DFT results

hybrid DFT (HSE06) gives Ag3Au5 (#38) a DOS near EF (about ±0.2 eV) of 0.262 states/eV per atom.
DFT (PBEsol) predicts that CGaTi3 (#221) has a DOS near EF (about ±0.2 eV) of 0.598 states/eV per atom, a GH of 106.1 GPa, a polycrystalline Young's modulus (Hill) of 262.4 GPa, a single-crystal elastic constant C11 of 358.3 GPa, a single-crystal elastic constant C12 of 70.16 GPa and a single-crystal elastic constant C44 of 86.28 GPa.